NaCu$_9$ in P$\bar{3}$ by r2SCAN+rVV10 -> theoretical density 6.73 g cm⁻³, energy relative to competing phases 65 meV/atom, cohesive energy (E$_{coh}$) 3.77 eV atom⁻¹, density of states at the Fermi level 0.30 per eV per atom
BeInAl$_2$AsTeSe$_3$ in P1 by r²SCAN -> theoretical density 4.52 g cm⁻³, energy relative to competing phases 51 meV/atom, cohesive energy (E$_{coh}$) 3.64 eV atom⁻¹